{"formula": "interstitial O in non-crystalline In-Zn oxide of metal ratio In:Zn = 1:3", "case": "at a site where it rests at charge 0 as a peroxide ion, with O bonded to Zn at 1.94 Å, Zn at 2.08 Å, Zn at 2.15 Å, and O bonded to Zn at 1.99 Å, Zn at 2.14 Å, Zn at 2.29 Å, Fermi level at the conduction band minimum, against ½O2", "xc": "DFT-HSE06", "remark": "a learned potential made the glass; not checked against measurements, and a related check on crystals missed; a single hole may be bound too weakly; one site in one model; includes a lasting rearrangement of the glass; a lower form of another sort isn't counted", "formation energy of the defect in the -1 charge state [eV]": 1.06}
{"formula": "homogeneous gas-phase protolytic reaction between TaF₅ and N₂H₄ producing Ta(NH₂NH)F₄ and HF", "xc": "ωB97M-V//ωB97X-D3(BJ)", "Eckart tunneling coefficient of the highest-lying transition state at 100 °C": 1, "Eckart tunneling coefficient of the highest-lying transition state at 200 °C": 1, "Eckart tunneling coefficient of the highest-lying transition state at 300 °C": 1, "Eckart tunneling coefficient of the highest-lying transition state at 400 °C": 1}
{"formula": "hydroxylated (-111) face of monoclinic-phase ZrO₂ bearing 4.5 bridging OH groups per square nanometer", "case": "surface O atom (bonded to H and 2 Zr; level with the surface's top heavy atom; one of 3 alike)", "xc": "r²SCAN ΔSCF on r²SCAN+rVV10 geometries", "remark": "its lab check passed, but had no case like this", "oxygen 1s ionisation energy referred to the vacuum level and calibrated against one measured line [eV]": 535.68, "ΔBE(O 1s) vs. the substrate peak [eV]": 1.02, "O 1s initial-state shift vs. the substrate line [eV]": 0.07, "relaxation contribution to the O 1s chemical shift with respect to the substrate peak [eV]": 0.95}
{"formula": "B2H6 adsorbed on β-Si3N4(0001) with 6.0 OH and 6.0 NH per nm²", "case": "coverage 0.67 per nm², intact", "xc": "r²SCAN+rVV10", "remark": "not checked against measurements; the surface is metastable, as it has a lower form", "binding energy to the surface (negative if bound) [eV]": -0.30}
{"formula": "the gas-phase dissociation AsO2H⁺ → AsO2⁺ + H", "xc": "ωB97M-V//ωB97X-D3(BJ)", "remark": "not checked against measurements", "E_diss at 0 K [eV]": 1.57}
{"formula": "NbI* + H* → Nb* + HI* step on the Si-terminated (10-12) facet of NbSi₂", "xc": "harmonic transition-state theory on optB88-vdW//rev-vdW-DF2", "remark": "the same calculation in rev-vdW-DF2 missed its lab check on barriers; the surface itself rearranges", "log10 of the reverse rate constant in s⁻¹ at 300 °C, per site at unit coverages": 12.0}
{"formula": "single nickel adatom on suspended monolayer SnS₂ (1T polytype) without defects", "xc": "rev-vdW-DF2 on r²SCAN+rVV10 geometries", "remark": "not checked against measurements", "barrier to cross the sheet from its landing position [eV]": 2.12}
{"formula": "substrate-free HfO₂ film 6 cation layers thick, cut parallel to the (110) plane of the tetragonal P42/nmc crystal", "case": "top and bottom surfaces each with 1 HCl added per 26 Å², Miller indices of the 3.6 × 3.6 × 5.2 Å cell", "xc": "PBEsol on r²SCAN+rVV10 geometries", "remark": "not checked against measurements; the film left that phase as it relaxed, and what it became depends on the search; the bare film was held to its symmetry", "E_ads per HCl on the clean slab (negative if exothermic) [eV]": -2.919}
{"formula": "rhombohedral Sb₂Te₃", "case": "point defect Zr_Sb", "xc": "r²SCAN+rVV10 with HSE06 band edges + a hydrogenic model with r²SCAN's band mass", "remark": "an unsure finite-size correction; spin-orbit coupling matters here, and is left out; less sure for a partly filled d or f shell; this method missed its lab check", "(+/0) charge transition level above the VBM [eV]": 0.43, "donor ionization energy (+/0) [eV]": 0.00}
{"formula": "YCu2Sn2", "sg": "P4/nmm", "case": "r2SCAN structure", "xc": "r²SCAN with spin–orbit coupling", "ballistic conductance per unit area across the (001) plane [×10¹⁵ S/m²]": 0.364, "ballistic conductance per unit area across the (100) plane [×10¹⁵ S/m²]": 0.479, "ballistic conductance per unit area across the (110) plane [×10¹⁵ S/m²]": 0.463, "ballistic conductance per unit area across the (101) plane [×10¹⁵ S/m²]": 0.477, "ballistic conductance per unit area across the (111) plane [×10¹⁵ S/m²]": 0.463}
{"formula": "adsorbate-free monoclinic WO₃(001) surface", "case": "ordered monolayer of the sulfonic acid C8H18O3S (R-SO3H → RSO3* + H*, R = octyl, H* on a surface anion)", "xc": "r²SCAN+rVV10 on rev-vdW-DF2 geometries", "remark": "this kind of calculation missed its lab check; at one density or more, protons moved, so the layer isn't quite the equation's product", "packing density with the lower energy per molecule (1.84 vs. 3.69) [molecules/nm²]": 3.69}
{"formula": "two-atom system of uncharged He and Tc in free space", "case": "lowest-energy state found, with respect to the isolated atoms", "xc": "scalar-relativistic PBE0", "remark": "not checked against measurements", "interaction potential at an internuclear distance of 1.3 Å [eV]": 4.163, "interaction potential at an internuclear distance of 1.4 Å [eV]": 2.797, "interaction potential at an internuclear distance of 1.5 Å [eV]": 2.039, "interaction potential at an internuclear distance of 1.6 Å [eV]": 1.618, "interaction potential at an internuclear distance of 1.8 Å [eV]": 0.831, "interaction potential at an internuclear distance of 2 Å [eV]": 0.482}
{"formula": "bare TiN(100)", "case": "reaction Ru(dmbd)(CO)3 → Ru(CO)3* + dmbd* (Ru(dmbd)(CO)3 = tricarbonyl(2,3-dimethylbutadiene)ruthenium) at a full inhibitor layer of pyridine (bound by pyridine → C5H4N* + ½ H2; 4.5 per nm²), 1.78 nm² cell", "xc": "r²SCAN+rVV10", "remark": "not checked against measurements; from a constrained structure, not a true saddle; its electronic state is in doubt", "ETS − EIS, with the adsorbed state as initial state (IS) [eV]": 5.92}
{"formula": "the reaction CH3OH* → CH3* + OH* on Ni/Si-terminated NiSi(010) (axes b < a < c)", "xc": "RPBE//rev-vdW-DF2", "remark": "not checked against measurements", "reaction energy at infinite separation of the adsorbed species [eV]": -1.73}
{"formula": "clean Ru(0001) surface", "case": "(ethylcyclopentadienyl)(pyrrolyl)ruthenium adsorbed on a full inhibitor layer of (dimethylamino)trimethylsilane (bound by SiMe3(NMe2) → SiC5H14N* + ½ H2; 1.9 per nm²), less one molecule per cell,, 1.57 nm² supercell", "xc": "optB88-vdW//r²SCAN+rVV10", "remark": "not checked against measurements", "adsorption energy for molecular (undissociated) adsorption, negative if favorable [eV]": -2.24}
{"formula": "cubic Ir", "sg": "Fm-3m", "case": "free-standing (110) nanofilm (thickness 1.09 nm), 8 layers of atoms, upper face decorated with ordered chlorine adatoms (9.5 nm⁻²), J ∥ [001], T = 300 K", "xc": "DFT-r2SCAN", "remark": "not checked against measurements; magnetic here, unlike the bulk, perhaps spuriously; functionals differ widely on its moments; the adsorbed atoms are so close that they probably repel and overlap", "width-normalized ballistic conductance [G₀/nm]": 13.7, "ballistic electrical conductance divided by cross-section area [×10¹⁵ S/m²]": 0.976, "Sharvin conductance per unit area relative to the bulk value": 0.483, "conductivity ratio σ/σ_bulk assuming equal, constant relaxation times": 0.240, "relative contribution of the majority spin channel to the total ballistic conductance [%]": 53}